Calculated properties

compound, symmetry, functional, magnetic moment [μB per atom]
Al2Ga4AuPt2, P-3m1, r2SCAN, 0.00
monoclinic MnNaO2, -, PBEsol, 0.00
VNiF6, R-3, r2SCAN+U, 0.00
Al2Mn3O8, P-1, r2SCAN, 0.00
Fe2Ge, Pbcm, r2SCAN, 1.27
RbOH, Pbcm, r2SCAN, 0.00
VAlO4, F-43m, PBEsol, 0.00
Al2Cd2Te5, Imm2, r2SCAN, 0.00
Al5Co2Nb, I4/mmm, r2SCAN, 0.00
Ti2Ni, Fddd, PBE, 0.00
SbCl3, I-43m, r2SCAN, 0.00
Be2Os4Si3, I4mm, r2SCAN, 0.00